Computed values

DFT (r2SCAN) run on rhombohedral BiSn2Au(11-20) slab (space group R3m), film 8.5 angstroms in thickness finished: average nearest-neighbour interatomic distance = 2.833 Å, film thickness measured between the outermost atomic centers = 7.112 Å, minimum atomic pair distance r_min = 2.730 Å
r2SCAN+SOC run on WC-type MoC, zinc-for-molybdenum substitution, 1 of 18 replaced finished: substitution energy E_sub = 4.24 eV
MVS run on TiF, bromine-for-fluorine substitution in a sheet, 1 of 18 replaced finished: mean density of states in a window of roughly ±0.4 eV centred on EF = 0.420 states/eV per atom
hybrid DFT (HSE06) run on monoclinic TaHf7C6N2 (space group Cm), neutral hafnium vacancy (site 7 of 7), 48-atom simulation cell, with respect to the elemental phases (remark: doubtful: it includes the strain energy of another functional's geometry) finished: ΔEf = 7.63 eV
mBEEF run on triclinic V2CrS4 (space group P-1), iodine-for-sulfur substitution (5-fold site), 1 of 16 replaced (remark: doubtful: it includes the strain energy of another functional's geometry) finished: substitution energy E_sub = 2.56 eV
DFT (r2SCAN) run on tetragonal Pd2Ti (space group I4/mmm), indium-for-palladium substitution, 1 of 18 replaced finished: a = 3.269 Å, unit-cell edge length c = 8.664 Å, ⟨dNN⟩ (dopant site, 14-fold coordination) = 2.923 Å, atomic volume change ΔΩ/Ω0 = 1.365 %
HSE12s run on LaGa3 (space group P63/mmc) finished: mean density of states in a window of roughly ±0.4 eV centred on EF = 0.248 states/eV per atom
DFT (r2SCAN) run on tetragonal TaSiP (space group P4/nmm) finished: mean density of states in a window of roughly ±0.2 eV centred on EF = 0.217 states/eV per atom